LDA gives the (100) surface of CoAgAl2 [I-4m2] (7.3 Å film) a mean density of states in a window of roughly ±0.2 eV centred on EF of 0.617 states/eV per atom.